Simulation summary

HSE06 gives neutral Zr on the Cu site in CuRhSi2Zr [I-4m2] (25-atom cell) a N(E) within ~0.4 eV of EF of 0.243 states/eV per atom.
LDA predicts that Na substituting for Ca in Ca3InO [Pm-3m] (4.17% Na) has a N(E) within ~0.4 eV of EF of 0.568 states/eV per atom.
r2SCAN+SOC gives a Pt-on-Ru substitution in BGaRu2 [C2/c] (1 in 12) a N(E) within ~0.4 eV of EF of 0.431 states/eV per atom.
v2-sregTM gives Pt2Pd9Cu [P4/mmm] a N(E) within ~0.4 eV of EF of 1.503 states/eV per atom.
r2SCAN gives NiPdPt2Bi4 [P2/m] a N(E) within ~0.4 eV of EF of 0.506 states/eV per atom and an E_mix (ref. NiPtBi2 and PdPtBi2, both P-3m1) of 10.03 meV/atom.
r2SCAN gives a neutral vacant Mg site in As4Cu3MgSr2 [P-4m2] (40-atom cell) a N(E) within ~0.4 eV of EF of 0.274 states/eV per atom.
AM05+U gives an O-on-N substitution in LaNNiSi [P4/nmm] (1 in 8) a N(E) within ~0.4 eV of EF of 0.430 states/eV per atom.
vdW-DF2 gives Co8Ir4NiPt [C2] a N(E) within ~0.4 eV of EF of 1.498 states/eV per atom, a spin polarization P close to the Fermi level of -16.91 % and a maximum local spin moment of 1.584 μ_B.
MS1 predicts that AlBa2Mg3 [R-3m] has a N(E) within ~0.4 eV of EF of 0.772 states/eV per atom.
LAK gives Hf2TiNi [P4/mmm] a N(E) within ~0.4 eV of EF of 1.065 states/eV per atom.
PBEsol gives a neutral vacant Ga site (next to 3 Pd, 2 Rh and 6 Ti) in Ga2PdRhTi2 [P-6m2] (36-atom cell) a N(E) within ~0.4 eV of EF of 0.620 states/eV per atom.
r2SCAN gives SrMnO3 [Pm-3m] a N(E) within ~0.4 eV of EF of 0.202 states/eV per atom, a spin polarization P close to the Fermi level of 14.47 % and a maximum local spin moment of 2.572 μ_B. In experiments on it, the ordered moment is 2.6 μB (cubic perovskite, for Mn).
r2SCAN gives Ge5SiTa3 [C2] a N(E) within ~0.4 eV of EF of 0.294 states/eV per atom, a VRH shear modulus G of 123.0 GPa, a Hill Young's modulus EH of 296.9 GPa, an E_mix (ref. TaSi2 and TaGe2, both P6422) of 12.02 meV/atom, an isotropic Poisson ratio (VRH) of 0.207 and a longitudinal wave speed cL in a polycrystal of 5.516 km/s.
AM05 gives La2Ni3P4 [P-4m2] a N(E) within ~0.4 eV of EF of 0.414 states/eV per atom.
HSE06 gives a neutral vacant Zr site (next to 3 Ni, 6 Si and 5 Zr) in NiSi4Zr4 [C2/m] (27-atom cell) (remark: doubtful: the average over energy may be far from the value at the Fermi level itself, and can even change the other way) a N(E) within ~0.4 eV of EF of 0.359 states/eV per atom.
HSE06 gives a neutral vacant Nb site in N4NbTa2Zr [P-6m2] (32-atom cell) a N(E) within ~0.4 eV of EF of 0.248 states/eV per atom.
GFN1-xTB (tight binding) predicts that a neutral O interstitial in Nb5S2 [I4/mmm] (35-atom cell) has a N(E) within ~0.4 eV of EF of 1.635 states/eV per atom.
BEEF-vdW gives a N-on-C substitution (site 3 of 4) in C7Ta5V2 [R-3m] (4.76% N) a N(E) within ~0.4 eV of EF of 0.405 states/eV per atom.
r2SCAN+rVV10 predicts that Sb2Ti6V [P-62m] has a N(E) within ~0.4 eV of EF of 0.944 states/eV per atom.
HSE06 predicts that a Sb-on-Sn substitution in Ba3Pt4Sn4 [I-43m] (25% Sb) has a N(E) within ~0.4 eV of EF of 0.437 states/eV per atom.
PBEsol gives a neutral In-on-Cu antisite (site 1 of 2) in Cu6InGa [P-6m2] (24-atom cell) a N(E) within ~0.4 eV of EF of 0.297 states/eV per atom.
LDA predicts that neutral Al on the Ag site in AgAl3Cu4 [Pmma] (32-atom cell) has a N(E) within ~0.4 eV of EF of 0.218 states/eV per atom.
PBEsol predicts that a neutral Zn vacancy (site 3 of 3) in Sr4PdZn3 [Pmm2] (32-atom cell) has a N(E) within ~0.4 eV of EF of 0.696 states/eV per atom.
optB86b-vdW gives NbAu2 [P6/mmm] a N(E) within ~0.4 eV of EF of 0.383 states/eV per atom.
r2SCAN gives a neutral N vacancy in Hf3MnN [Cmcm] (30-atom cell) a N(E) within ~0.4 eV of EF of 0.759 states/eV per atom.
HSE06 gives a N-on-C substitution (site 4 of 7) in C7Hf4Zr3 [Cm] (1 in 21) a N(E) within ~0.4 eV of EF of 0.104 states/eV per atom.
vdW-DF-cx predicts that Zn substituting for As in LaPtAs [P63/mmc] (1 in 12) has a N(E) within ~0.4 eV of EF of 0.355 states/eV per atom.
PBEsol predicts that neutral Cu on the Co site in CoCu4Ni3 [Cmm2] (32-atom cell) has a N(E) within ~0.4 eV of EF of 1.041 states/eV per atom, a spin polarization P close to the Fermi level of -42.69 %, a total spin moment ms of the cell of 8.152 μ_B and a maximum local spin moment of 1.619 μ_B.
r2SCAN predicts that Ru6Si5Ti [C2/m] has a N(E) within ~0.4 eV of EF of 0.160 states/eV per atom.
rMS-RPBEl gives ordered Hf0.5Ti3.5CN [Pmm2] a N(E) within ~0.4 eV of EF of 0.545 states/eV per atom.
PBEsol predicts that a W-on-vanadium substitution in AgVZr [P4/nmm] (1 in 8) has a N(E) within ~0.4 eV of EF of 0.863 states/eV per atom.
r2SCAN+SOC gives a neutral vacant Cu site in CuNi4Ta [F-43m] (24-atom cell) a N(E) within ~0.4 eV of EF of 0.698 states/eV per atom.